With B2GP-PLYP-D3(BJ)//ωB97X-D3(BJ), we obtain for gas-phase NbCl$_{5}$(C$_{2}$H$_{4}$) fragmenting into NbCl$_{4}$(C$_{2}$H$_{4}$) and atomic chlorine (remark: not checked against measurements) a BDE(0 K) of 2.97 eV.